First-principles data

formula & space group & case & method & theoretical band gap E$_g$ [eV] & observed \\
\hline
C40 CrSi$_2$ & - & - & DFT-HSE06 & 1.40 & band gap 0.3 eV (300 K) \\
MgPtSi & F-43m & - & HSE12 & 0.00 & MgPtSi (phase not stated): band gap 0 eV (a metal, no gap) \\
Ba$_4$NiZn & #123 & - & DFT-PBEsol & 0.00 & - \\
Hf4SiC2As & P-6m2 & on the lattice of Ti4SiC2As & r2SCAN+SOC & 0.00 & - \\